First-principles data

A neutral Nb-on-Ti antisite (site 3 of 3) in Zr2Ti3NbN6 in P3m1 (48-atom cell, from the pure elements) was studied in MS0 (remark: doubtful: it includes the strain energy of another functional's geometry), where its E_form equals 1.38 eV.